First-principles data

When BaCaSn2O6 (Amm2) is calculated with PBEsol, the density is 6.227 g/cm³, the mean distance to the nearest neighbour is 2.146 Å, the lattice constant a is 8.137 Å, the lattice constant b is 5.755 Å, the lattice constant c is 5.817 Å and the mean distance from the Sn site to its 6 nearest neighbours is 2.045 Å.

When cubic Ba7CaPb8O24 (barium calcium lead oxide) (Pm-3m, #221) is calculated with PBE, the density is 7.766 g/cm³, the mean distance to the nearest neighbour is 2.342 Å, the lattice constant a is 8.665 Å and the mean distance from the Pb site to its 6 nearest neighbours is 2.167 Å.

When B1 RbF is calculated with PBE, the density is 3.666 g/cm³, the mean distance to the nearest neighbour is 2.871 Å, the lattice constant a is 5.741 Å and the shortest distance from Rb to another atom is 2.871 Å. When RbF (Fm-3m) is measured, the density is 3.844 g/cm³ (NaCl structure, 298 K, X-ray density, X-ray diffraction) and a = 5.63 Å (NaCl structure, x-ray diffraction).

When tetragonal LaOI (P4/nmm, #129) is calculated with PBEsol, the density is 6.018 g/cm³, the mean distance to the nearest neighbour is 2.731 Å, the lattice constant a is 4.112 Å, the lattice constant c is 9.198 Å and the mean distance from the I site to its 13 nearest neighbours is 3.780 Å. Experimentally, LaOI (P4/nmm) has a = 4.144, c = 9.126 Å (PbFCl type).

When Te (C2/m) is calculated with PBE+D3(BJ), the density is 6.766 g/cm³, the mean distance to the nearest neighbour is 3.128 Å, the lattice constant a is 7.601 Å, the lattice constant b is 4.419 Å, the lattice constant c is 5.594 Å and the β of the conventional cell is 90.19 °. As measured, Te (metallic, P3121) has a density of 6.25 g/cm³ (293 K).

When cubic K3SbO3 (I-43m, #217) is calculated with PBEsol, the density is 3.211 g/cm³, the mean distance to the nearest neighbour is 2.267 Å, the lattice constant a is 10.59 Å and the mean distance from the K site to its 5 nearest neighbours is 2.748 Å.

When tetragonal BaSrNb2O6 (barium strontium niobium oxide) (P4/mmm, #123) is calculated with PBEsol, the density is 6.366 g/cm³, the lattice constant a is 4.044 Å and the mean distance from the Nb site to its 6 nearest neighbours is 2.022 Å.

When pyrochlore In2Ge2O7 (+1% (001) biaxial strain) is calculated with r2SCAN, the density is 6.874 g/cm³, the mean distance to the nearest neighbour is 1.956 Å, the shortest distance from In to its first shell of neighbours is 2.122 Å, the longest distance from In to its first shell of neighbours is 2.122 Å and the strain normal to the (001) plane is -0.630 %.